Computed values

bare Mo(110) surface relative to amorphous SiO2 with 4.1 OH nm⁻², initial uptake of MoOCl4 after the inhibitor bis(dimethylamino)dimethylsilane (100 Pa; a layer with a one-molecule gap in each cell wherever it stays), partial pressure of the precursor: 10 Pa; transition-state theory on rev-vdW-DF2//r2SCAN+rVV10 (no better than guessing on published processes) (remark: this method missed its lab check on sticking probabilities; first steps on ideal surfaces, not a film's selectivity; one patch of a glass that a learned potential made; the slab has a lower form; this approach missed its lab check on selectivity; uptake on Mo(110) is rough); base-10 logarithm of the uptake rate on Mo(110) relative to SiO2 at 250 °C: 7.3